First-principles data

Task: estimate the r²SCAN result for Ti$_{2}$HgC$_{2}$ [P4mm] (-1.5% axial strain in the [110] direction).
Answer: density of electronic states g(E) within roughly 0.2 eV on either side of the Fermi level 0.243 states/eV per atom

Task: estimate the GFN1-xTB (tight binding) result for ordered Si$_{0.5}$Ge$_{0.5}$ [P6$_{3}$/mmc].
Answer: density of electronic states g(E) within roughly 0.2 eV on either side of the Fermi level 0.494 states/eV per atom, mean magnitude of the group velocity on the Fermi surface 6.309 10⁵ m/s and energy relative to the Pmma phase 384.7 meV atom⁻¹

Task: estimate the LDA result for AgCu$_{2}$Sn [Fm-3m] ((111) plane strained biaxially by +1.5%).
Answer: density of electronic states g(E) within roughly 0.2 eV on either side of the Fermi level 0.233 states/eV per atom and mean magnitude of the group velocity on the Fermi surface 11.24 10⁵ m/s

Task: estimate the PBE+D3 result for face-centered cubic aluminum.
Answer: density of electronic states g(E) within roughly 0.2 eV on either side of the Fermi level 0.405 states/eV per atom